First-principles data

Formula	Symmetry	System	Method	Remark	Result
antiferrodistortive SrTiO<sub>3</sub>	-	Mn-for-Ti substitution (MnTi), charge -2, spin 5/2, about Ci symmetry, nucleus: Mn with 6 O at 2.08 to 2.09 Å, part of the defect and with the most spin	PBEsol on HSE06 geometries	transition-metal guests' couplings missed their lab check; some of the distortion may be the host's own; the orbital term is left out, and may be large	isotropic ⁵⁵Mn HFC a<sub>iso</sub> -125 MHz; uniaxial hyperfine parameter b of manganese-55 (defined by A∥ = a + 2b) 0.95 MHz
gas-phase dissociative electron attachment e⁻ + AlMe(NiPr2) → AlMe + NiPr2⁻	-	-	CCSD(T)//ωB97X-D3(BJ)	not checked against measurements	thermochemical onset at 0 K 1.50 eV
hydroxylated monoclinic ZrO2(-111), with 4.5 bridging OH per nm²	-	band of the antisymmetric Si-C stretch of CH3 bonded to Si (mixed with the rock of CH3 bonded to Si; 2 modes per cell) at the reacting site after the step O-H* + SiMe3(NMe2) → O-SiMe3* + HNMe2, 1.3 nm² cell	rev-vdW-DF2	the product may have lower forms	mean bond distance of the stretching bonds 1.879 Å
rutile TiO<sub>2</sub>/SnO<sub>2</sub> (100) superlattice	-	single-domain P2/m phase at 0 K, repeating sequence of 7 and 1 cation layers, strain clamped at the stress-free state, undistorted rutile axes	r2SCAN+rVV10 with PBEsol's Born charges and ε∞	this method missed its lab check; the rutile cell can't hold a distortion that may lower it; functionals disagree on whether it's polar; undoped rutile TiO2 comes out much too soft	ε<sub>r</sub> (E ⊥ layers, between ±1 MV/cm) 72.7; polarization change ΔP<sub>⊥</sub> under 1 MV/cm applied normal to the layers 6.35 μC/cm²; energy stored per unit volume at 1 MV/cm along the layer normal 3.17 J/cm³
product complex of the gas-phase abstraction Pt(MeCp)(CH3)3 + O → Pt(cyclo[C(CH2)CHCHCHCH])(CH3)3 + OH	-	triplet state	PW6B95-D3(BJ)//ωB97X-D3(BJ)	not checked against measurements	ΔH(298 K) relative to separated reactants -64.7 kJ mol⁻¹
hafnon (HfSiO<sub>4</sub>)	-	B-for-Si substitution adjacent to a La-for-Hf substitution (BSi–LaHf), charge 0, atom: O with 1 Si at 1.61 Å, 1 Hf at 2.16 Å and 1 La at 2.30 Å, 2.3 Å from the defect	HSE06 ΔSCF on r2SCAN geometries	such values missed their lab check	O 1s core-level binding energy shift from the defect-free crystal -0.42 eV
wurtzite AlN	-	Sc-for-Al substitution adjacent to a Ti-for-Al substitution (ScAl–TiAl), charge +1, atom: Ti with 4 N at 1.90 to 1.94 Å, part of the defect	HSE06 ΔSCF on r2SCAN geometries	such values missed their lab check, which had only other elements	Ti 2p XPS chemical shift vs. Ti on the Al site (q = +1) -0.08 eV
reaction Sc(Me-amd)Cp2(g) + 3 Al(C2H5)3(g) → Al3Sc(s) + 12/5 CpH(g) + 9 C2H4(g) + 2 HCN(g) + 29/5 H2(g)	-	Me-amd: N,N'-dimethylacetamidinate	CCSD(T) with measured sublimation enthalpies and rev-vdW-DF2's formation energy of the solid	-	enthalpy of reaction at 298 K 12.63 eV
LaF<sub>3</sub>(0001) facet	-	ligand transfer F* + Zn(C2H5)2 → C2H5* + ZnF(C2H5), which hands C2H5 to a top La atom (originally bonded to 9 F), surface area of 1.33 nm² per cell	transition-state theory on r2SCAN+rVV10	this method missed its lab check on barriers; a lower path may exist; the barrier may be largely the molecule's release from another site; the products lie above the transition state	common logarithm of the reaction frequency per free site in s⁻¹ at 150 °C, gas supplied at 1 Torr -11.3; common logarithm of the reaction frequency per free site in s⁻¹ at 250 °C, gas supplied at 1 Torr -9.0; common logarithm of the reaction frequency per free site in s⁻¹ at 350 °C, gas supplied at 1 Torr -7.5; log10(k/s⁻¹) from the adsorbed state at 150 °C -7.8; log10(k/s⁻¹) from the adsorbed state at 250 °C -3.9; log10(k/s⁻¹) from the adsorbed state at 350 °C -1.3
hydroxylated monoclinic HfO2(001), with 7.6 bridging OH per nm², then modified (OH replaced by F: 0.9 per nm²)	-	recoil ejection of HfF from the surface, single trajectory, E<sub>recoil</sub> = 17.99 eV, HfF with its bridging ligands kicked collectively along the outward normal, 5 Hf–O + 1 F–Hf bonds to the surface, Hf depth 1.75 Å below the top atom, cell area 1.06 nm², 0 K	r2SCAN molecular dynamics	may be off, as the trajectory didn't conserve energy well	potential energy gain after 13.3 fs 2.12 eV; potential energy gain after 26.8 fs 4.17 eV; potential energy gain after 41.8 fs 6.26 eV; potential energy gain after 58.3 fs 8.39 eV; potential energy gain after 79.3 fs 10.74 eV; potential energy gain after 104.8 fs 11.26 eV
hexagonal La2O3	P-3m1	Al on La's site next to Zr on La's site, charge -1	DFT-r2SCAN	such values missed their lab check, which had only other elements	initial-state contribution to the La 3d XPS binding-energy shift from the pristine crystal, averaged over 2 atoms 3.3 Å from the defect centre -0.05 eV; initial-state contribution to the La 3d XPS binding-energy shift from the pristine crystal, averaged over 2 atoms 3.4 Å from the defect centre 0.02 eV; ΔE<sub>B</sub>(La 3d) w.r.t. perfect bulk (initial-state approx., 1 atom, 4.8 Å from defect center) 0.12 eV
bixbyite In2O3	Ia-3	N on O's site next to interstitial H, net spin 1 μB at charge +3 and 0 μB at charge +2, in a metastable form at charge +2	DFT-r2SCAN	it has rearranged away from the named sites; one charge is never the lowest (negative U); the pair isn't bound at some charges; such barriers missed their lab check, and real ones can be far lower	classical thermal barrier for electron capture from the 1D configuration-coordinate model, starting charge state +3 0.00 eV; activation barrier for capture of an electron at charge +3, Marcus model 0.00 eV
the aqueous cleavage of the Ti-N bond of Ti(OOH)(OH)2-NHTi(OH)3 (a cluster model of titanium nitride in peroxide) by F⁻	-	3 further explicit waters, etchant at 1 mol/L, a path on which the metal first binds the new group	ωB97M-V/SMD//B3LYP-D4	this method missed its lab check; the change with temperature is unreliable; the metal has fewer neighbors than in many solids, so may react far more easily than its film; the metal may hold too few waters; ωB97M-V's barriers on metals are below measured ones; forms with a further bridge, which can be much lower, were left out	Gibbs free energy of activation ΔG‡ at 80 °C for the greatest climb from the reactants or any previously reached minimum 28.8 kJ mol⁻¹; decadic logarithm of the Eyring–Polanyi rate per bond in s⁻¹ at 80 °C with etchant at 1 mol dm⁻³ 8.6
the aqueous cleavage of the Sc-N bond of ScCl2(H2O)-NHSc(OH)2(H2O) (a cluster model of ScN) by HF with H3O⁺	-	3 further explicit waters, etchant at 1 mol/L, its parts already together, a path on which the metal first binds the new group	r2SCAN-D4/SMD//B3LYP-D4	this method missed its lab check; the change with temperature is unreliable; a structure keeps a stray imaginary mode; rough, as its top isn't a saddle; the metal has fewer neighbors than in many solids, so may react far more easily than its film; the metal may hold too few waters; ωB97M-V's barriers on metals are below measured ones; forms with a further bridge, which can be much lower, were left out	log10 of the reaction rate per bond in 1/s from the Eyring equation at 80 °C with the preassociated etchant complex at 1 M 3.7
hexagonal 4H-SiC(0001) with one OH per top-layer Si	-	ordered monolayer of the silanetriol C12H25F3O3Si (O-H* + R-Si(OH)3 → O-Si(OH)2R* + H2O, R = 12,12,12-trifluorododecyl), areal density 4.07 nm⁻², 1-molecule supercell	optB88-vdW on rev-vdW-DF2 geometries	not checked against measurements; on the hexagonally stacked one of this polytype's two terraces; the silanes aren't cross-linked	average reaction energy per adsorbate (uncoated surface and gas as reference, negative = favourable) -1.88 eV
diamond cubic Si	Fd-3m	Sn on Si's site next to interstitial Cl, net spin 0 μB at charge +1 and 1 μB at charge 0	HISS	the pair isn't bound at some charges; one vibration describes it poorly; such values missed their lab check	Huang-Rhys parameter for charge state +1, from the relaxed geometry of charge state 0 18; effective phonon energy ħΩ in charge state +1, along the +1/0 configuration coordinate 14 meV; effective phonon energy ħΩ in charge state 0, along the +1/0 configuration coordinate 11 meV; FWHM at 0 K of the luminescence from hole capture by a centre of charge 0 0.11 eV